First-principles data

Calculations on tetragonal ordered AlSb0.5P0.5 in No. 115 with PBE+D3(BJ) yield a hole mass (harmonic mean over directions) of 0.242 m_e, a highest zone-centre vibration of the computed cell of 390.7 cm⁻¹ and an energy of mixing from AlSb and AlP in the F-43m structure of 76.22 meV/atom.

With r2SCAN+D3(BJ), we obtain for a sheet of monoclinic ZrHf2S2Se4 in No. 8 (1 layer) a hole mass (harmonic mean over directions) of 0.221 m_e.